Simulation summary

Compound, Symmetry, Case, Functional, Remark, Result
"SiF3-H + CH3CO3H reaction (Si–H oxidation, aqueous)", -, "stepwise oxidation mechanism, 3 additional explicit waters, etchant concentration 1 mol/L", ωB97M-V/SMD//B3LYP-D4, "this method missed its lab check; probably too high, as this functional overestimates saddles with a long O-O bond", "TS2 free energy relative to the sum of the isolated reactants (H-O forms as Si-H and O-O break with H transfer, T = 25 °C) 74.2 kJ/mol"
amorphous Ga-Zn oxide (Ga:Zn = 2:1), -, "H atom (neighbours Ga at 1.63 Å (which has 3 O), Ga at 1.84 Å (3 O); nearest O at 2.65 and 2.76 Å) at an O vacancy holding one H (charge 0; as H on metal; the missing O was bonded to 3 Ga; nearest metals Ga at 1.6 Å, Ga at 1.9 Å, Ga at 2.1 Å, Ga at 3.6 Å and Ga at 3.6 Å)", LAK on r²SCAN geometries, a learned potential made the glass; this form is never the stable one in HSE06, s contribution to the local spin moment in the PAW sphere 0.029 electrons
SiCl2I(ads) → SiCl2(ads) + I(ads) on Si-terminated IrSi(011) (axes b < a < c), -, -, harmonic transition-state theory on optB88-vdW//rev-vdW-DF2, the same calculation in rev-vdW-DF2 missed its lab check on barriers, "log10 of the forward rate coefficient in s⁻¹ at 200 °C 10.2; log10 of the forward rate coefficient in s⁻¹ at 300 °C 10.6; log10 of the forward rate coefficient in s⁻¹ at 400 °C 10.9; 300 °C reverse rate constant per site at unit coverages, log10(k/s⁻¹) 5.2"
bare Ir(111), -, "N atom (bonded to 2 C and Zr, and to Ir of the surface; one of 3 alike) of intact adsorbed ZrCp(NMe2)3, coverage 0.98 per nm²", r²SCAN+rVV10, "at best metastable, as a reacted form is lower", distance from N to its nearest bonded C neighbour 1.46 Å; length of the longest nitrogen–carbon bond 1.47 Å; r(N-Zr) 2.19 Å; r(N_ads–Ir_surf) 2.18 Å; height above the topmost non-hydrogen atom of the adsorbate-free surface 2.4 Å
"bare, unpassivated (110) RuAl", -, "surface Ru atom (bonded to 6 Al and 4 Ru, and to S of the adsorbate; 0.1 Å above the adsorbate-free surface's top heavy atom; one of 2 alike) beside adsorbed atomic S, θ = 1.00 nm⁻²", RPBE ΔSCF on r²SCAN+rVV10 geometries, "its lab check passed, but had no case like this", Ru 3d5/2 chemical shift referenced to the substrate's own Ru 3d5/2 line 0.29 eV
COOH* on N/Ti-terminated TiN(100), -, -, rev-vdW-DF2, -, closest O(ads)–Ti(surf) contact 2.18 Å; closest C(ads)–Ti(surf) contact 2.27 Å; longest O-C bond length in the adsorbate 1.35 Å; length of the O–H bond in the adsorbed state 0.99 Å
adsorbed SiBrCl on the Si termination of C49-TiSi2(021) (indexed with a < c < b), -, -, rev-vdW-DF2, "this method missed its lab check; some starts fell apart, so it may be short-lived", "energy of formation from HCl(g), SiH4(g), HBr(g) and H2(g) -2.37 eV"
Yb-substituted wurtzite GaN (4.17% cation-site substitution), -, "fully relaxed, single Ga46Yb2N48 SQS", r2SCAN, not checked against measurements, longitudinal sound velocity v33^D 7.71 km s⁻¹
α-cristobalite SiO2(101) slab bearing 4.9 single silanols (≡Si-OH) per square nanometer of surface, -, "band of the O-H stretch of hydrogen-bonded OH bonded to Si (one mode per cell) at the reacting site after the step Hf-O-H* + SiH3(NiPr2) → Hf-O-SiH3* + HNiPr2 (earlier: HfCl4 binds at O-H and loses Cl as HCl, then H2O replaces the grafted group's Cl with OH, releasing HCl (three times)), cell area 1.6 nm²", PBEsol, such values missed their lab check in r2SCAN+rVV10; the product may have lower forms, vibrational frequency in the harmonic approximation 3141 cm-1
formation of CH4 and Si(OH)4 from Si(OH)3(CH3) and H2O in aqueous solution, -, "non-ionized species at 1 mol·L⁻¹ in pure water, solvent not modeled explicitly", r²SCAN-D4/SMD//B3LYP-D4, checked against only a few measurements, reaction Gibbs energy ΔrG at 25 °C -103.7 kJ/mol
third transition state in the aqueous cleavage of the Ge-Si bond of Ge(OH)3-SiH3 (a cluster model of SiGe) by F⁻, -, "3 further explicit waters, etchant at 1 mol/L, associative path; at this point: H transfer", ωB97M-V/SMD//B3LYP-D4, -, IAO charge on the central Ge atom 1.81 e; IAO atomic charge on the departing Si atom -0.11 e
short-circuited metal-ferroelectric-metal capacitor of P4mm BaTiO3(001) with SrO-terminated SrRuO3(001) as the metal, -, "17 cation planes thick, ending in TiO2, cubic perovskite SrRuO3 strained to fit the film, abrupt single-domain model, with Hf in place of all the outermost cations at its top interface, polarized away from the top interface", spin-polarized r²SCAN+rVV10 on geometries relaxed without spin, the same calculation in HSE06 missed its lab check, electron barrier Φe at the interface with negative bound polarization charge 0.98 eV; φBn at the interface where P points from the film into the electrode 0.29 eV; hole Schottky barrier height with polarization pointing away from the interface 1.23 eV; hole barrier height for polarization directed toward the interface 1.92 eV
electron-impact fragmentation of Pt(CO)2(OH2) gas into the anion Pt(CO)(OH2)⁻ and the cation CO⁺, -, -, r²SCAN-D4//ωB97X-D3(BJ), not checked against measurements, thermochemical threshold Eth(0 K) 14.41 eV
zinc-blende SiGe, F-43m, "vacancy of Ge, an ordered alloy, charge -3, spin 1/2, about C2v symmetry, nucleus: Si with 3 Ge at 2.47 to 2.56 Å and 1 Si at 2.73 Å, with the most spin, mean of 2 alike", DD-PBE0 on HSE06 geometries, "a lower, rearranged state exists; the state is in doubt", site spin magnetisation (Voronoi-cell integration) 0.163 electrons
bare Mo(110), -, "reaction [C5H7O2]* + Mo(C6H6)2 → [C5H7O2]Mo(C6H6)* + C6H6 at a full inhibitor layer of acetylacetone (enol) (bound by Hacac → C5H7O2* + ½ H2; 3.3 per nm²), 1.54 nm² cell, gas at 10 Pa", transition-state theory on rev-vdW-DF2//r²SCAN+rVV10, "not checked against measurements; a structure isn't fully relaxed; from a constrained structure, not a true saddle; the true top may be higher; with estimated vibrations", log10 of the reactive sticking probability at 250 °C -19.3
amorphous Si3N4 with 4.3 NH2 and 4.3 NH per nm², -, "trichloro(cyclopentadienyl)hafnium adsorbed, 1.16 nm² cell", transition-state theory on r²SCAN+rVV10, not checked against measurements; one patch of a glass that a learned potential made; the slab has a lower form, "Arrhenius activation energy Ea,des for desorption of the intact molecule, T = 250 °C 1.35 eV; log₁₀ of the Arrhenius prefactor for desorption of the intact molecule, in s⁻¹, at 250 °C 19.7; log10 k_des (k_des in s⁻¹) for desorption of the intact molecule at 150 °C 3.7; log10 k_des (k_des in s⁻¹) for desorption of the intact molecule at 250 °C 6.7; log10 k_des (k_des in s⁻¹) for desorption of the intact molecule at 350 °C 8.8; log10 k_des (k_des in s⁻¹) for desorption of the intact molecule at 450 °C 10.3"
rs-AlN with 16.7 cation% Sc, -, "fully relaxed, single Al40Sc8N48 SQS", HSE06 on r²SCAN+rVV10 geometries, not checked against measurements, "E_VBM − E_VBM(wurtzite), aligned at the anions 1.06 eV; E_CBM − E_CBM(wurtzite), aligned at the anions -0.38 eV"
the reaction CH3CH2NHCH3* → CH3NHCH2CH2* + H* on Ni/Si-terminated NiSi(111), -, -, rev-vdW-DF2, -, "length of the breaking C-H bond in the transition state 1.63 Å; TS imaginary mode frequency with a frozen slab (absolute value) 1060 cm-1; q_ads(TS), net Bader charge -0.30 e; E_ZPE(TS) − E_ZPE(IS) -0.15 eV"
Re(0001) with a terrace O density of 8.6 per nm², -, "etch step *ReO + *O → ReO2(g) (the Re is an adatom, and takes O from the terrace), 1.05 nm² surface cell", r²SCAN+rVV10, not checked against measurements; the open-shell product is less sure, energy of reaction with the products at infinite separation 5.30 eV; energy to desorb the gaseous product from its lowest-energy adsorbed form found 5.32 eV
GaF2(H2O)–OGa(OH)2(H2O) in an aqueous environment, -, "before any attack on the bond shown by the dash, its lowest tautomer has a proton moved", ωB97M-V/SMD//B3LYP-D4, -, "Wiberg bond order (WBO) of the gallium–oxygen bond to the leaving group 0.49; IAO charge on the central Ga atom 1.52 e; IAO atomic charge on the departing O atom -0.82 e; ε_HOMO -11.166 eV; LUMO energy level (E_LUMO, potentially a diffuse state) 0.209 eV"
substitutional Bi on the Pb site at the 180° domain wall lying in the (100) plane of tetragonal PbTiO3, -, "a and b locked to those of SrTiO3, defect with q = +1 at (0, 0, 0) (non-polar parent cell, fractional), A_wall = 65 Å² per defect", r²SCAN+rVV10, "not checked against measurements; uncorrected for its images' field, which can attract the wall", energy of attraction between the defect and the domain wall (negative if they repel) 0.012 eV; absolute domain-to-domain energy difference of the defect 0.001 eV
gas-phase reaction Zn(NEtMe)2 + H2S → Zn(NEtMe)(SH) + HNEtMe, -, -, CCSD(T)//PBE0-D3(BJ), not checked against measurements, reaction enthalpy at 298 K -67.0 kJ/mol
formation of HBr and Si(OOH)(SiH3)3 from H2O2 and SiBr(SiH3)3 in aqueous solution, -, "non-ionized species at 1 mol·L⁻¹ in pure water, solvent not modeled explicitly", r²SCAN-D4/SMD//B3LYP-D4, checked against only a few measurements, reaction Gibbs energy ΔrG at 25 °C 36.3 kJ/mol
low-density a-InGaZnO4 (ρ = 5.24 g/cm³), -, "O atom (of a hydroxyl; neighbours Zn at 1.96 Å (which has 4 O), In at 2.13 Å (5 O); H at 0.966 Å; 0.97 Å from the defect) at interstitial H (charge +1; as a hydroxyl; nearest metals Zn at 2.5 Å, In at 2.7 Å, Ga at 3.2 Å, Ga at 3.4 Å and Zn at 3.5 Å)", r2SCAN, "not checked against measurements; a learned potential made the glass; without the cell's charged background, about 0.2 eV higher per unit of positive charge; with the core hole its sign may differ", "initial-state oxygen 1s core-electron binding energy minus its mean value in the film without defects 0.78 eV; ΔEB(O 1s, initial state) with respect to the same site in the defect-free cell 1.23 eV"
Ge(C3H3O4)(OH)3(aq) + H2O = Ge(C3H2O4)(OH)3(H2O)⁻ + H⁺, -, "ligand, in any protonation state: malonate", ωB97M-V/SMD//B3LYP-D4 with no outer waters and a literature proton hydration energy, this method missed its lab check; the method's mean absolute error on like measurements is 4.1 log units, −log Ka at 25 °C 2.0; ΔG° of reaction at 25 °C 11.2 kJ/mol
B at the W(001)/TiN(001) coincidence interface, -, "one solute atom per 0.80 nm², with TiN strained -0.2% and -0.2% to fit a 8:9 surface-cell match at 45° rotation", RPBE, "the same calculation in r2SCAN missed its lab check; an idealized interface, with no sites tried inside the TiN", "Δ(2γ_int) per solute atom in the Rice-Wang model, solute on the W fracture surface (negative = embrittling) 0.03 eV"
dimolybdenum carbide, "Pbcn, #60", "Ni diffusion by exchange with a vacancy, substituting for Mo, with an Mo vacancy partner, cell setting a < c < b", r2SCAN, not checked against measurements, solute–vacancy binding energy (positive = attractive) 0.42 eV
an O vacancy with added F near the interface of amorphous Al2O3 on bixbyite In2O3(001), -, 4.7 Å into the bixbyite In2O3 from interface 1, r2SCAN, one site in one model; not checked against measurements, "passivation reaction energy with respect to F2 molecules, with the Fermi level at midgap of bixbyite In2O3 (negative = exothermic) -4.26 eV; passivation reaction energy (negative if exothermic) from HF, releasing 1/2 H2 (Fermi level at mid-gap of bixbyite In2O3) -1.44 eV"
nonstoichiometric wurtzite-type ZnO in which 2.08% of the oxygen positions are left empty and uncompensated, -, "Zn48O47 supercell, cell shape and volume relaxed to zero stress", HSE06, not checked against measurements, longitudinal sound velocity v33^D 6.29 km s⁻¹
free pair of neutral hydrogen and lanthanum atoms, -, "lowest electronic state found, relative to the separated-atom limit", scalar-relativistic PBE0, not checked against measurements, interatomic potential energy U(r) at r = 1.2 Å 4.123 eV; interatomic potential energy U(r) at r = 1.3 Å 1.798 eV; interatomic potential energy U(r) at r = 1.4 Å 0.201 eV; interatomic potential energy U(r) at r = 1.5 Å -0.899 eV; interatomic potential energy U(r) at r = 1.6 Å -1.646 eV
boron incorporated at one Si lattice site 4.5 Å beneath the CoSi2(111) surface (Si-terminated), -, -, RPBE on rescaled rev-vdW-DF2 geometries, "the same calculation in rev-vdW-DF2 missed its lab check on pure metals; the thin clean slab is slightly more stable with its upper planes slid; a whole plane shifted sideways, so it may depend on the slab's size; reference state: a whole plane shifted sideways, so it may depend on the slab's size", segregation energy ΔE_seg referenced to a like site 6.1 Å beneath the surface (negative values favour this site) -0.06 eV
Sb on Ni's site in amorphous Zr61Ni39, -, mean over sites, r2SCAN, not checked against measurements; a learned potential made the glass; some hops end in hardly any well; only 2 sites gave a value; sites were chosen for an easy hop of the host's atom, Em (hop into adjacent Ni vacancy) 0.22 eV